Simulation summary

At the r2SCAN meta-GGA level, Sn2AuCuSr [P1] shows a volume of 24.0 Å³ per atom.
At the GGA-PBEsol level, a neutral Ni vacancy (14-fold site) in Ni8Co4Y [C2/m] (26-atom supercell, elemental reference states) shows a formation energy of 1.68 eV.
At the GGA-PBEsol level, substitutional Zr on the Sc site in GaPtSc [Pnma] (sublattice concentration 1/8) shows a density of states within about 0.4 eV of the Fermi level of 0.533 states/eV per atom.
According to HSE06 hybrid DFT, a (1 0 0) slab of Tc2P3 [C2/m] (thickness t = 10.2 Å) has a density of states within about 0.2 eV of the Fermi level of 0.355 states/eV per atom.
According to GGA-PBEsol, the (110) surface of ZrTiFe2 [P4/mmm] (10.7 Å film) has a density of states within about 0.2 eV of the Fermi level of 0.857 states/eV per atom, a spin polarisation near the Fermi level of -31.29 % and a largest spin moment on one atom of 0.826 μB.
According to GGA-PBEsol, Sn2CuBa [Cmcm] has a calculated band gap of 0.00 eV.
At the mBEEF level, a (1 0 0) slab of AlNiCo2 [I-4m2] (thickness t = 3.6 Å) shows a calculated band gap of 0.00 eV.
At the HISS level, a (11-20) slab of LaCsTe2 [R3m] (thickness t = 4.7 Å) shows a calculated band gap of 3.27 eV.
According to r2SCAN meta-GGA, a (1 1 0) slab of SnCr2Ag2S6 [C2/m] (thickness t = 10.3 Å) has an ionization energy of 5.72 eV.
According to PET-OMat-S (machine-learned potential), Pb4CdTe2Se3 [Cm] has a volume of 30.8 Å³ per atom.
According to TM, a neutral Y vacancy in TaYN2O [Pmc2_1] (40-atom supercell, elemental reference states) (remark: doubtful: it includes the strain energy of another functional's geometry) has a formation energy of 9.69 eV.
According to r2SCAN meta-GGA, YLuCu4O8 [I-4] has a volume of 10.7 Å³ per atom.
According to GGA-PBEsol, IrCo8 [I4/mmm] has a volume of 10.9 Å³ per atom.
At the optB86b-vdW level, a (0 0 1) slab of Sc5GeS4 [I4/m] (thickness t = 10.4 Å) shows a density of states within about 0.2 eV of the Fermi level of 0.417 states/eV per atom.
At the HSEsol level, a neutral Zn vacancy (next to 12 Zn) in Zn7Al [C2/m] (32-atom cell) shows a density of states within about 0.4 eV of the Fermi level of 0.281 states/eV per atom.
At the HSEsol level, a (11-20) slab of ordered Cd0.6Hg0.4Se [R3m] (thickness t = 6.5 Å) shows a calculated band gap of 1.83 eV.
At the SevenNet-l3i5 (machine-learned potential) level, Fe5Co3Pt2 [P4/mmm] (remark: without LO-TO splitting) shows a highest zone-center phonon of 273 cm⁻¹.
According to r2SCAN meta-GGA, a (0 0 1) slab of InBa2O4 [I4/mmm] (thickness t = 6.6 Å) has a surface energy of 0.57 J/m².
At the HISS level, a neutral Ag vacancy (site 1 of 2) in Ag4GeSb3Te8 [R-3m] (simulation box of 32 atoms) shows a density of states within about 0.4 eV of the Fermi level of 0.257 states/eV per atom.
At the r2SCAN meta-GGA level, Ta3Ru3GeSi2 [P-62m] shows a formation energy of -0.57 eV per atom.
According to r2SCAN+D3(BJ)-ATM+SOC, a free-standing 2D crystal of titanium ditelluride (TiTe2) [P6_3mc] (layer number N = 1) has a density of states within about 0.2 eV of the Fermi level of 0.431 states/eV per atom.
According to rVV10, a neutral Hf interstitial in PtHf3Se8 [P-3m1] (36-atom supercell, elemental reference states) has a formation energy of -0.34 eV.
According to HSE06 hybrid DFT, substitutional Ru on the Mg site in magnesium metasilicate post-perovskite (sublattice concentration 1/12) has a substitution energy of 6.01 eV.
According to SevenNet-0 (machine-learned potential), ordered Ba0.5Ca0.5Y2O4 [F-43m] has a transverse speed of sound in a polycrystal of 2.722 km/s and an elastic Debye temperature of 352.8 K.
At the r2SCAN meta-GGA level, Zr2Co2Au [P4/mbm] shows a volume of 16.0 Å³ per atom.
According to GGA-PBEsol, Tl2LaAcTe3Se [Pm] has a formation energy of -1.14 eV per atom.
At the r2SCAN+SOC level, BaAg2BiP [P4/nmm] shows a density of states within about 0.4 eV of the Fermi level of 0.240 states/eV per atom.
According to PBEsol+U, substitutional Sr on the Na site (site 3 of 3) in NpNa5O6 [C2/m] (sublattice concentration 1/15) has a net spin moment of the cell of 1 μB and a largest spin moment on one atom of 0.568 μB.
According to HSE06 hybrid DFT, GaHf2C [R-3m] (remark: doubtful: it includes the strain energy of another functional's geometry) has a formation energy of -0.84 eV per atom.
At the r2SCAN meta-GGA level, a (1 1 0) slab of Pd4Pt4Fe [I4/mmm] (thickness t = 11.6 Å) shows a surface energy of 1.78 J/m².
At the WC level, the (10-10) surface of AlGeO3 [P-31m] (8.4 Å film) shows an ionization energy of 6.62 eV.
At the DFT-LDA level, substitutional Co on the Ca site in calcium fluoride (CaF2) [Fm-3m] (sublattice concentration 1/8) shows a substitution energy of 7.79 eV.